First-principles data

## TaSi2 (space group P6222), Mn on Ta's site at the stacking fault on (0001), with a shift of 1/6[2-1-10]
r2SCAN results
Bader charge on Mn at the site closest to the fault plane: 0.46 e
d$_{min}$(Mn–X) at the site nearest the fault plane, X = any neighboring atom: 2.569 angstrom
QTAIM charge of Mn at a site remote from the fault: 0.47 e
nearest-neighbor distance of Mn far from the fault: 2.549 angstrom
relaxation volume far from the fault: -4.7 Å3

## one Mn atom on free-standing pristine monolayer 1H-WSe2, at 4% biaxial tension, where it lands
r²SCAN+rVV10 results
net Bader charge of Mn: 0.71 e
d$_{min}$(Mn–Se): 2.65 angstrom
d$_{min}$(Mn–W): 3.25 angstrom

## Pd$_{2}$Si (space group P$\bar{6}$2m, hexagonal), interstitial manganese diffusion
r2SCAN results
Q$_{Bader}$(Mn), lowest-energy state: 0.83 e
magnetic moment of the manganese atom in the minimum-energy configuration: 4.07 μ_B
defect-induced volume change upon relaxation, lowest-energy state: 17.5 Å3
shortest Mn-Pd distance in the lowest-energy state: 2.50 angstrom
shortest Mn-Si distance in the lowest-energy state: 2.61 angstrom

## RhSi (space group Pnma, orthorhombic), vacancy-assisted manganese migration, Rh sublattice, paired with V_Rh, lattice parameters b < a < c
r2SCAN results
Q$_{Bader}$(Mn), lowest-energy state: 0.61 e
magnetic moment of the manganese atom in the minimum-energy configuration: 3.19 μ_B
defect-induced volume change upon relaxation, lowest-energy state: -4.3 Å3
shortest Mn-Si distance in the lowest-energy state: 2.43 angstrom
shortest Mn-Rh distance in the lowest-energy state: 2.74 angstrom

## Ni2Al3 (space group P-3m1), Mn on Al's site, the lowest of the inequivalent sites
r2SCAN results
Mn Bader charge: 0.51 e
atomic magnetic moment of manganese: 3.82 μ_B
trace of the relaxation volume tensor: 1.5 Å3
d$_{min}$(Mn-Ni): 2.47 angstrom
d$_{min}$(Mn-Al): 2.70 angstrom

## AlIr (space group Pm$\bar{3}$m, cubic), substitutional manganese impurity at the iridium site (Mn$_{\mathrm{Ir}}$)
r2SCAN results
Mn Bader charge: -1.15 e
atomic magnetic moment of manganese: 0 μ_B
trace of the relaxation volume tensor: -3.9 Å3
d$_{min}$(Mn-Al): 2.51 angstrom
d$_{min}$(Mn-Ir): 3.01 angstrom

## Al$_{3}$Nb (space group I4/mmm, tetragonal), vacancy-assisted manganese migration, on the Al sublattice, in a pair with one Al vacancy
r2SCAN results
QTAIM (Bader) net atomic charge of Mn at the saddle point: 0.17 e
Mn magnetic moment at the saddle point: 3.94 μ_B
transition-state relaxation volume: 0.0 Å3
closest Mn-Al contact in the saddle-point configuration: 2.62 angstrom
closest Mn-Nb contact in the saddle-point configuration: 2.69 angstrom

## Mo2C (space group Pbcn), Mn on C's site
r2SCAN results
Mn Bader charge: -0.72 e
atomic magnetic moment of manganese: 0 μ_B
trace of the relaxation volume tensor: 10.3 Å3
d$_{min}$(Mn-Mo): 2.26 angstrom

## NbN (space group P$\bar{6}$m2, hexagonal), substitutional manganese impurity at the niobium site (Mn$_{\mathrm{Nb}}$)
r2SCAN results
Mn Bader charge: 0.97 e
atomic magnetic moment of manganese: 3.38 μ_B
trace of the relaxation volume tensor: -2.3 Å3
d$_{min}$(Mn-N): 2.28 angstrom
d$_{min}$(Mn-Nb): 2.83 angstrom